At the PET-OMat-S (machine-learned potential) level, V2MoWO10 (P-4) shows a compression modulus of 38 GPa.

According to MACE-MPA-0 (machine-learned potential), FePtNi2 (Pm) has a compression modulus of 204 GPa.